LAK ΔSCF on r2SCAN geometries run on amorphous InGaZnO4 (cooled at 270 K/ps), O atom (of a hydroxyl; neighbours Ga at 1.93 Å (which has 4 O), Zn at 2.00 Å (4 O), Ga at 2.29 Å (5 O); H at 0.968 Å; 0.97 Å from the defect) at interstitial H (charge +1; as a hydroxyl; nearest metals Ga at 2.5 Å, Zn at 2.5 Å, Ga at 2.7 Å, Ga at 3.4 Å and In at 3.4 Å) (remark: a learned potential made the glass; without the cell's charged background, about 0.2 eV higher per unit of positive charge) finished: O 1s binding energy relative to the average for oxygen in the defect-free film = 2.58 eV
LDA on r2SCAN+rVV10 geometries run on a free-standing (001) film of 6 cation layers cut from polar orthorhombic (Pca21) ZrO2, polar axis c, with 4 H2O taken up on each face per 27 Å² cell, faces named by its polarization as cut (remark: the same calculation in r2SCAN+rVV10 missed its lab check; the film left that phase as it relaxed, and what it became depends on the search; rough, as the bare film leaves this phase) finished: ΔE per adsorbed H2O with respect to the clean film (negative when adsorption is favored) = -1.560 eV